Simulation summary

interstitial F at the asymmetric 70° grain boundary (10 -6 -4 1)/(8 -6 -2 -9) in hcp Ru, site ranked 72 of 79 from the most stable by a learned potential, 0.99 solute atoms per nm²
functional: PBEsol + Landauer transport
remark: the same calculation in r2SCAN missed its lab check on pure metals' clean boundaries; it moved off that site as it relaxed
solute-induced increase in specific grain boundary resistance: 0.124 fΩ m²
resistance-area product: 0.886 fΩ m²
mean reflection coefficient for electrons arriving from the (10 -6 -4 1) grain: 55.5 %
mean reflection coefficient for electrons arriving from the (8 -6 -2 -9) grain: 60.9 %
ballistic Landauer conductance per unit area: 0.6566 ×10¹⁵ S/m²

S at the Σ5 (310)[001] symmetric tilt grain boundary in bcc Mo, interstitial segregant, 3.19 atoms/nm² of boundary
functional: LAK + Landauer transport
remark: the same calculation in r2SCAN missed its lab check on pure metals' clean boundaries; the solute changed the boundary's structure; may not be converged
solute-induced increase in specific grain boundary resistance: 0.273 fΩ m²
resistance-area product: 0.977 fΩ m²
mean electron reflectivity: 53.6 %
ballistic Landauer conductance per unit area: 0.5490 ×10¹⁵ S/m²

Ru at the Σ11 (113) symmetric tilt boundary about [1-10] in fcc Ir, substitutional (Ir replaced), solute loading 8.16 atoms per nm²
functional: r2SCAN + Landauer transport
remark: this method missed its lab check on pure metals' clean boundaries; the solute hardly binds there; the solute's site lies off the boundary plane; may not be converged
solute-induced increase in specific grain boundary resistance: 0.048 fΩ m²
resistance-area product: 0.332 fΩ m²
mean electron reflectivity: 40.3 %
ballistic Landauer conductance per unit area: 1.215 ×10¹⁵ S/m²

O at the Σ11 (332) symmetric tilt boundary about [1-10] in fcc Cu, interstitial segregant, 0.83 atoms/nm² of boundary
functional: r2SCAN + Landauer transport
remark: this method missed its lab check on pure metals' clean boundaries; may not be converged
solute-induced increase in specific grain boundary resistance: 0.084 fΩ m²
resistance-area product: 0.267 fΩ m²
mean electron reflectivity: 23.0 %
ballistic Landauer conductance per unit area: 0.8630 ×10¹⁵ S/m²

chlorine replacing nickel at a Σ5 (210)[001] symmetrical tilt boundary in CsCl-structured NiAl, 5.45 solutes per nm² of boundary
functional: r2SCAN + Landauer transport
remark: this method missed its lab check on pure metals' clean boundaries; the solute changed the boundary's structure; may not be converged
solute-induced increase in specific grain boundary resistance: 1.2 fΩ m²
resistance-area product: 2.02 fΩ m²
mean electron reflectivity: 67.2 %
ballistic Landauer conductance per unit area: 0.3332 ×10¹⁵ S/m²

Si_Al defect at the Σ9 (221)[1-10] symmetric tilt GB in CsCl-type RuAl, 3.75 solutes per nm² of boundary
functional: PBEsol + Landauer transport
remark: the same calculation in r2SCAN missed its lab check on pure metals' clean boundaries; may not be converged
solute-induced increase in specific grain boundary resistance: 0.012 fΩ m²
resistance-area product: 0.831 fΩ m²
mean electron reflectivity: 53.4 %
ballistic Landauer conductance per unit area: 0.6427 ×10¹⁵ S/m²

Ag at the Σ5 (210)[001] symmetric tilt grain boundary of Rh (fcc), substitutional (Rh replaced), solute loading 6.19 atoms per nm²
functional: PBEsol + Landauer transport
remark: the same calculation in r2SCAN missed its lab check on pure metals' clean boundaries; may not be converged
solute-induced increase in specific grain boundary resistance: 0.229 fΩ m²
resistance-area product: 0.547 fΩ m²
mean electron reflectivity: 56.2 %
ballistic Landauer conductance per unit area: 1.027 ×10¹⁵ S/m²

Si on Ti sites of the (131) twin boundary in the C54 polymorph of TiSi2, 1.37 solute atoms nm⁻², cell setting with a shortest and c longest
functional: PBEsol + Landauer transport
remark: the same calculation in r2SCAN missed its lab check on pure metals' clean boundaries; may not be converged
solute-induced increase in specific grain boundary resistance: -0.13 fΩ m²
resistance-area product: 1.79 fΩ m²
mean electron reflectivity: 52.8 %
ballistic Landauer conductance per unit area: 0.2946 ×10¹⁵ S/m²

fluorite CoSi2 Σ11 (113)[1-10] STGB containing Zn substituted for Si, 1.07 solutes per nm² of boundary
functional: r2SCAN + Landauer transport
remark: this method missed its lab check on pure metals' clean boundaries; may not be converged
solute-induced increase in specific grain boundary resistance: -0.43 fΩ m²
resistance-area product: 1.55 fΩ m²
mean electron reflectivity: 55.5 %
ballistic Landauer conductance per unit area: 0.3570 ×10¹⁵ S/m²

θ-CuAl2 (-5 -3 4)/(-3 2 1) asymmetric 31° grain boundary doped with interstitial carbon, site 13 of 95, sorted from most to least stable with an ML potential, 0.91 solute atoms nm⁻²
functional: r2SCAN + Landauer transport
remark: this method missed its lab check on pure metals' clean boundaries
solute-induced increase in specific grain boundary resistance: 0.067 fΩ m²
resistance-area product: 1.07 fΩ m²
mean reflection coefficient for electrons arriving from the (-5 -3 4) grain: 51.0 %
mean reflection coefficient for electrons arriving from the (-3 2 1) grain: 49.5 %
ballistic Landauer conductance per unit area: 0.4713 ×10¹⁵ S/m²

substitutional Al on the Si site at the (112)[1-10] symmetric tilt grain boundary of C11b MoSi2, 4.89 solutes per nm² of boundary
functional: r2SCAN + Landauer transport
remark: this method missed its lab check on pure metals' clean boundaries; may not be converged; sensitive to the cell, as the crystal has few channels
solute-induced increase in specific grain boundary resistance: 34.8 fΩ m²
resistance-area product: 49.7 fΩ m²
mean electron reflectivity: 86.6 %
ballistic Landauer conductance per unit area: 0.01743 ×10¹⁵ S/m²

O at the Σ7(321)[-111] symmetric tilt GB in bcc W, interstitial segregant, 2.66 atoms/nm² of boundary
functional: PBEsol + Landauer transport
remark: the same calculation in r2SCAN missed its lab check on pure metals' clean boundaries; may not be converged
solute-induced increase in specific grain boundary resistance: 0.37 fΩ m²
resistance-area product: 1.47 fΩ m²
mean electron reflectivity: 57.3 %
ballistic Landauer conductance per unit area: 0.3900 ×10¹⁵ S/m²

silicon substituted for nickel at the (110) twin boundary in MnP-structured NiSi, 1.47 solutes per nm² of boundary
functional: PBEsol + Landauer transport
remark: the same calculation in r2SCAN missed its lab check on pure metals' clean boundaries; may not be converged
solute-induced increase in specific grain boundary resistance: 0.020 fΩ m²
resistance-area product: 1.17 fΩ m²
mean electron reflectivity: 41.9 %
ballistic Landauer conductance per unit area: 0.3583 ×10¹⁵ S/m²

Mn substituting for Sc at the Σ5 (310)[001] symmetric tilt grain boundary in L12 Al3Sc, 1.89 solutes per nm² of boundary
functional: PBEsol + Landauer transport
remark: the same calculation in r2SCAN missed its lab check on pure metals' clean boundaries; what a magnetic solute adds depends strongly on the functional; may not be converged
solute-induced increase in specific grain boundary resistance: 0.31 fΩ m²
resistance-area product: 2.07 fΩ m²
mean electron reflectivity: 54.6 %
ballistic Landauer conductance per unit area: 0.2639 ×10¹⁵ S/m²